Simulation summary

crystal, case, method, remark, quadrupole coupling C_Q of ¹⁷O [MHz]
low-density a-InGaZnO₄ model with ρ = 4.75 g·cm⁻³, "O atom (bonded to 2 In and 2 Zn; 2.77 Å from the defect) at an O vacancy holding two H (charge 0; as two H on metals; the missing O was bonded to 2 In, 1 Ga and 1 Zn; nearest metals Zn at 2.0 Å, Ga at 2.4 Å, In at 2.5 Å, In at 2.5 Å and Ga at 3.3 Å)", LAK on r2SCAN geometries, such values missed their lab check; a learned potential made the glass, -3.08